| Formula | Case | Functional | Remark | Result |
|---|---|---|---|---|
| TiN(111) with a full monolayer of NH in the next-layer N positions | reaction N-H* + WF6 → N-WF5* + HF (first ligand exchange), A = 0.93 nm² per surface cell | r2SCAN+rVV10 | - | Bader net atomic charge on the reacting W atom, transition state 3.22 e; Bader net atomic charge on the reacting F atom, transition state -0.76 e |
| α-cristobalite SiO2(101) with 4.9 single silanols per nm² | reaction O-WCl4* + NH3 → O-WCl3(NH2)* + HCl (co-reactant's ligand exchange; following O-H* + WCl5 → O-WCl4* + HCl; the grafted W is bonded to one O and one OH of the surface), 1.63 nm² cell | r2SCAN+rVV10 | the saddle may be that of another motion | Bader net atomic charge on the reacting W atom, transition state 2.46 e; Bader net atomic charge on the reacting Cl atom, transition state -0.37 e; Bader net atomic charge on the reacting N atom, transition state -1.21 e; Bader net atomic charge on the reacting H atom, transition state 0.35 e |